DFT results

## [Si(C₂H₃O₂)₂(OH)₃]⁻ dissolved in water, trigonal bipyramidal, singlet, ligand bound by 2 carboxyl O; ligand, in any protonation state: acetate
ωB97M-V/SMD//B3LYP-D4 with no outer waters results
minimum Wiberg bond order between Si and a carboxyl O of the ligand: 0.43
max WBI(Si–O_carboxyl): 0.45
minimum silicon–hydroxide Wiberg bond index: 0.70
max Wiberg BO for Si–hydroxo bonds: 0.73

## [Si(C₃H₂O₄)₂(OH)(H₂O)]⁻ dissolved in water, octahedral, singlet, ligand bound by 4 carboxyl O; ligand, in any protonation state: malonate
ωB97M-V/SMD//B3LYP-D4 with no outer waters results
minimum Wiberg bond order between Si and a carboxyl O of the ligand: 0.50
max WBI(Si–O_carboxyl): 0.52
Si–OH Wiberg bond index: 0.65
silicon–water Wiberg bond order (WBO): 0.35